Formula & Symmetry & System & Functional & Remark & Result \\
\hline
near-interface V_Ge at pseudomorphic Ge on the (001) face of Si & - & 5.1 Å into the Ge from interface 1, at a site bonded to 4 Ge & r2SCAN & one site in one model; the same calculation in HSE06 missed its lab check & effective correlation energy U (charge -1) 0.20 eV \\
SiH$_2$I$_2$(ad) → SiH$_2$I(ad) + I(ad) on RuSi(110) (CsCl prototype, Ru/Si-terminated) with CO precoverage 6.2 nm⁻² & - & 0.97 nm² cell & r²SCAN+rVV10//rev-vdW-DF2 & not checked against measurements; it may split as it lands & reaction energy (each species adsorbed separately) -1.16 eV \\
cubic AuAl$_2$ & Fm$\bar{3}$m, No. 225 & vacancy-mediated migration of Cr, on Al's site, paired with a vacancy of Al, rich limits set by the pure elements or spontaneous vacancies, ignoring other compounds & PBEsol on r²SCAN geometries & the same calculation in r2SCAN missed its lab check; diffusion in real samples may be far faster & activation energy of diffusion with equilibrium vacancies (Au-rich) 2.19 eV; activation energy of diffusion with equilibrium vacancies (Al-rich) 2.87 eV \\
C diffusion along the coincidence interface of Cu(111) with Si-terminated 3C-SiC(111) & - & matched at 13:9 surface cells, rotated by 13.9°, SiC strained by -1.4% and -1.4% & PBEsol & the same calculation in r2SCAN missed its lab check; an idealized interface & segregation energy from its most stable site in bulk Cu (negative if bound) -0.28 eV \\
O interstitial near the amorphous HfO$_2$/amorphous InGaZn$_4$O$_7$ interface & - & 0.3 Å into the amorphous HfO2 from interface 2, bonded to 1 O at charge +2, bonded to 1 Hf + 1 In + 1 Zn at charge -2 & HSE06 & one site in one model; the glass itself may hold the carrier; includes a wider rearrangement of the stack; not converged with the cell's size; its depth differs with its charge; this method missed its lab check & transition level above valence band of amorphous InGaZn4O7 (+2/+1) 0.70 eV; transition level below conduction band of amorphous InGaZn4O7 (+2/+1) 1.77 eV; transition level above valence band of amorphous HfO2 (+2/+1) 0.71 eV; transition level below conduction band of amorphous HfO2 (+2/+1) 4.84 eV \\
grain-boundary diffusion of Cl along the (10$\bar{1}$2)[1$\bar{2}$10] symmetric tilt boundary of hcp Ru & - & - & RPBE & the same calculation in r2SCAN missed its lab check & energy of the substitutional Cl above the most stable state of Cl there 0.00 eV; energy of the pair of substitutional Cl and a vacancy on Ru sites above the most stable state of Cl there 0.56 eV; energy of the Cl interstitial or interstitialcy above the most stable state of Cl there 1.00 eV \\
freestanding (100) film of cubic-phase CeO$_2$ (fluorite, space group Fm-3m) with a thickness of 6 cation layers & - & in-plane lattice relaxed, with areas as cut, bare & r²SCAN+rVV10 & not checked against measurements & mean bond length in cation layer 1 (counted from the surface, mean of both faces) 2.243 Å; mean bond length in cation layer 2 (counted from the surface, mean of both faces) 2.339 Å; mean bond length in cation layer 3 (counted from the surface, mean of both faces) 2.339 Å \\
tungsten occupying one molybdenum site in a single layer of 2H-MoS$_2$ in vacuum with both in-plane lattice constants expanded by 2% & - & - & HSE06 & a lower bound, as the guest's own compounds aren't counted; not checked against measurements & formation energy when neutral (Mo-rich, with W from bcc W) 0.14 eV; formation energy when neutral (S-rich, with W from bcc W) -2.74 eV \\